At the r²SCAN+rVV10 level, O-deficient, N-doped monoclinic HfO$_2$ (P21/c), 3.12% of anion sites holding N and 1.56% of O sites empty for charge neutrality (clamping: polar-phase (111) plane at -2% biaxial strain, orientation: lowest in energy for this phase, cell: Hf$_{32}$O$_{61}$N$_2$) (remark: not checked against measurements; the monoclinic phase is strongly distorted) shows a direction-averaged clamped-strain static permittivity of 20.1, a low-frequency clamped dielectric constant normal to the film, long axis at about 55° and twofold axis at about 55° to the normal, normal within its acute angle of 20.5, a tr(ε$_∞$)/3 of 4.65, a lowest principal clamped static permittivity ε^S of 14.9, an intermediate principal low-frequency dielectric constant at constant strain, ionic plus electronic of 20.1 and a largest principal static dielectric constant at fixed strain of 25.3.
According to r²SCAN+rVV10, La-doped, O-deficient tetragonal HfO$_2$ (P42/nmc) with La on 6.25% of cation sites and compensating vacancies on 1.56% of O sites (on a (111) polar-phase template at -1% epitaxial strain, in its own energetically favored orientation, one Hf$_{30}$La$_2$O$_{63}$ quasirandom configuration) (remark: this method missed its lab check; the tetragonal cell is distorted, and is tetragonal only on average) has a direction-averaged clamped-strain static permittivity of 30.7, an out-of-plane static permittivity at fixed strain, fourfold axis about 55° from the film normal of 34.0, a lowest principal clamped static permittivity ε^S of 23.4, an intermediate principal low-frequency dielectric constant at constant strain, ionic plus electronic of 29.9 and a largest principal static dielectric constant at fixed strain of 38.6.
At the r²SCAN+rVV10 level, polar orthorhombic HfO$_2$ (space group 29) with cation-site Be at 3.12% and compensating O vacancies on 1.56% of the O sublattice ((001) epitaxial film, 0% biaxial strain, alloy modeled by one Hf$_{31}$BeO$_{63}$ SQS) (remark: not checked against measurements) shows a direction-averaged clamped-strain static permittivity of 20.9, an ε$_{zz}$^S (static, z along the film normal) of 21.8, a tr(ε$_∞$)/3 of 4.65, a clamped static relative permittivity along a (long axis) of 18.4, a κ along b (static, fixed strain) of 22.6 and a static relative permittivity ε$_r$ along the polar c-axis at constant strain of 21.8.
According to r²SCAN, polar orthorhombic (Pca21) HfO2 with Y on 6.25% of the cation sites and Nb on 6.25% of the cation sites ((001) film at +2% biaxial strain, one quasi-random Hf28Y2Nb2O64 cell) (remark: not checked against measurements) has a direction-averaged clamped-strain static permittivity of 26.1, an ε$_{zz}$^S (static, z along the film normal) of 26.8, a tr(ε$_∞$)/3 of 4.75, a clamped static relative permittivity along a (long axis) of 20.9, a κ along b (static, fixed strain) of 30.6 and a static relative permittivity ε$_r$ along the polar c-axis at constant strain of 26.8.